Computed values

crystal	case	theory	remark	result
heavily doped CdTe (F-43m) with 6.25% substitution of Te by I ([I] = 9.0×10²⁰ cm⁻³)	periodically arranged neutral impurities, cell dimensions from r2SCAN+rVV10 for the undoped crystal, no spin-orbit interaction	LAK on r2SCAN geometries	not checked against measurements	number of free electrons per dopant 1
β-Ga₂O₃ (space group C2/m) doped with 6.3×10²⁰ cm⁻³ Ce substituting for 1.67% of the Ga	ordered neutral dopants, site CN = 6 (O neighbors), undoped-host lattice (r2SCAN), w/o SOC	TASK on r2SCAN geometries	not checked against measurements; one dopant per cell can't show mixed charge states; dopant states pin the Fermi level, so the carrier count is an estimate	number of free electrons per dopant 0.24
Nb-doped In₂O₃ (Ia-3, 4.8×10²⁰ cm⁻³, 1.56% of In sites substituted)	neutral dopant in a periodic supercell, site coordinated by 6 O, undoped r2SCAN lattice parameters, site symmetry 2, without SOC	TASK on r2SCAN geometries	not checked against measurements	number of free electrons per dopant 2
ZnO (P63mc) with As on 1.39% of the Zn sites (5.9×10²⁰ cm⁻³)	periodic array of neutral dopants, at the undoped r2SCAN lattice, site symmetry m, no spin-orbit coupling	TASK on r2SCAN geometries	not checked against measurements; another form is close in energy, and other methods may prefer it; one dopant per cell can't show mixed charge states	number of free electrons per dopant 1
La_Sr-doped cubic SrTiO₃ (Pm-3m) at 12.5% Sr-site occupancy (2.1×10^21 cm^-3)	periodic charge-neutral doping, pristine r2SCAN lattice constants, SOC not included	LAK on r2SCAN geometries	not checked against measurements; forms that distort the whole host were lower	number of free electrons per dopant 1
α-Ga2O3 (R-3c) with Si on 3.12% of the Ga sites (1.3×10²¹ cm⁻³)	periodic array of neutral dopants, at the undoped r2SCAN lattice, no spin-orbit coupling	TASK on r2SCAN geometries	not checked against measurements	number of free electrons per dopant 1
heavily doped CdTe (F-43m) with 3.12% substitution of Cd by Al ([Al] = 4.5×10²⁰ cm⁻³)	periodically arranged neutral impurities, cell dimensions from r2SCAN+rVV10 for the undoped crystal, no spin-orbit interaction	LAK on r2SCAN geometries	not checked against measurements	number of free electrons per dopant 1
β-Ga₂O₃ (space group C2/m) doped with 6.3×10²⁰ cm⁻³ P substituting for 1.67% of the Ga	periodic neutral impurity centers of C1h symmetry, 4 O in the first coordination shell, pristine r2SCAN lattice vectors, non-SOC calculation	LAK on r2SCAN geometries	not checked against measurements	number of free electrons per dopant 2
Si₃Ge:Sb (P-4m2, [Sb] = 1.9×10²⁰ cm⁻³, 0.521% of Si sites)	ordered alloy, neutral dopant supercell, mm2 site bonded to 2 Si and 2 Ge, cell not relaxed after doping (undoped r2SCAN lattice), no spin-orbit	TASK on r2SCAN geometries	not checked against measurements; another form is close in energy, and other methods may prefer it	number of free electrons per dopant 1
Pmc21 MgZnO₂ doped with 2.6×10^21 cm^-3 Ce on Zn sites (12.5% substitution)	ordered-alloy model without spin-orbit coupling, periodic arrangement of neutral dopant atoms, undoped bulk r2SCAN cell dimensions	LAK on r2SCAN geometries	not checked against measurements; one dopant per cell can't show mixed charge states	number of free electrons per dopant 1
Zn-site-doped InGaZnO₄ (R3m, Sb/(Sb + Zn) = 4 at.%, N_Sb = 4.9×10²⁰ cm⁻³)	host crystal with unmixed Ga and Zn layers at its undoped r2SCAN lattice constants, regularly spaced neutral dopants on sites with mirror symmetry only, without spin-orbit effects	r²SCAN	not checked against measurements; one dopant per cell can't show mixed charge states	number of free electrons per dopant 1
β-Ga2O3 (C2/m) with Ta on 8.33% of the Ga sites (3.2×10²¹ cm⁻³)	periodic array of neutral dopants, site beside 6 O, at the undoped r2SCAN lattice, site symmetry m, no spin-orbit coupling	TASK on r2SCAN geometries	not checked against measurements; one dopant per cell can't show mixed charge states; dopant states pin the Fermi level, so the carrier count is an estimate	number of free electrons per dopant 0.40
CdTe (F-43m) with I on 1.56% of the Te sites (2.3×10²⁰ cm⁻³)	periodic array of neutral dopants, at the undoped r2SCAN+rVV10 lattice, no spin-orbit coupling	r²SCAN	not checked against measurements	number of free electrons per dopant 1
HfS₂(P-3m1):Cl_S 5.56%, 1.7×10²¹ cm⁻³	non-SOC calculation, bulk layered phase, ordered array of charge-neutral dopants, undoped lattice constants from r2SCAN+rVV10	HSE06 on r2SCAN+rVV10 geometries	not checked against measurements	number of free electrons per dopant 1; theoretical band gap of the undoped host 1.851 eV
InN (P63mc) with Sn on 1.39% of the In sites (4.5×10²⁰ cm⁻³)	periodic array of neutral dopants, at the undoped r2SCAN lattice, no spin-orbit coupling	LAK on r2SCAN geometries	not checked against measurements	number of free electrons per dopant 1
Al-doped wurtzite CdSe (P6₃mc) with Al on 1.39% of the Cd sites (2.4×10²⁰ cm⁻³)	periodically arranged neutral impurities, cell dimensions from r2SCAN+rVV10 for the undoped crystal, no spin-orbit interaction	LAK on r2SCAN geometries	not checked against measurements	number of free electrons per dopant 1